Calculated properties

ωB97M-V/SMD//B3LYP-D4 predicts that H<sub>3</sub>PO<sub>4</sub>-assisted hydrolysis of the Si–N bond in the silicon oxynitride cluster model Si(OSiH<sub>3</sub>)<sub>2</sub>(NH<sub>2</sub>)-NHSiH<sub>3</sub> in aqueous solution (3 additional explicit H₂O, etchant at 1 mol L⁻¹, associative reaction path) (remark: this method missed its lab check) has a Gibbs free energy of the reactant complex relative to the separated reactants at 25 °C of 9.2 kJ mol⁻¹, a relative Gibbs energy of TS1 (Si-O formation, 25 °C, separated reactants taken as zero) of 18.0 kJ mol⁻¹, a G(first intermediate, adduct) − G(separated reactants) at 25 °C of -23.4 kJ mol⁻¹, a G(TS2) − G(separated reactants) for H transfer at 25 °C of 20.5 kJ mol⁻¹, a free energy of intermediate 2 (an adduct) with respect to the isolated reactants at 25 °C of -16.4 kJ mol⁻¹ and a Gibbs energy ΔG of transition state 3 (silicon–oxygen bond formation) at 25 °C with respect to the reactants at infinite separation of 8.4 kJ mol⁻¹.